Q: What does N12 give for tetragonal CrHfF6 in I4/mmm?
A: The total magnetic moment per atom is 0.50 μB per atom.

Q: What does r2SCAN+D3(BJ) give for monoclinic FeNb2S6 in Cm (uniaxially strained by +1.6% along [010]) (remark: doubtful)?
A: The directionally averaged hole effective mass (harmonic mean) is 2.178 m0.

Q: What does DFT (r2SCAN) give for tetragonal Ga2Se2Te in I41md (ε_biax = +1.5% in the (001) plane) (remark: doubtful)?
A: The directionally averaged hole effective mass (harmonic mean) is 0.522 m0.

Q: What does DFT (PBEsol) give for tetragonal Na2H4GaO4Cl in P4/nmm?
A: The softest optical mode frequency at q = 0 (negative if unstable) is 70.27 cm^-1, the average high-frequency dielectric constant is 2.517, the direction-averaged n(0) is 1.587 and the double refraction (n_e − n_o) is -0.022.

Task: estimate the SOGGA result for HgCdSeTe in P3m1 (+1.2% uniaxial strain along [1-100]).
Answer: average volume per atom 31.2 Å³/atom

Q: What does DFT (r2SCAN) give for NaBaLaBr6 in P3?
A: The incompressibility is 30 GPa.

Task: estimate the rev-vdW-DF2 result for trigonal Sn2ZrS3Te3 in P3m1 (uniaxially strained by +0.8% along [11-20]).
Answer: N(E) within ~0.2 eV of E_F 0.338 states/eV per atom, E(ε) − E(0) 0.242 meV atom⁻¹ and stress along the uniaxial loading direction (positive for tension) 0.446 GPa

Q: What does MACE-MPA-0 (machine-learned potential) give for SrCa2Sn4 in Immm?
A: The average volume per atom is 31.7 Å³/atom.